DFT-r2SCAN gives a C dangling-bond trap with three Si back-bonds near the nitridated SiO2/4H-SiC interface on the polar faces (1.0 Å into the 4H-SiC from interface 2, the C face, (000-1), of 4H-SiC against nitrided SiO2) (remark: one site in one model; shallow levels aren't counted) a stable charge state q at EF = EV (4H-SiC) of 0.00 e and a q(EF = EC), 4H-SiC of -1 e.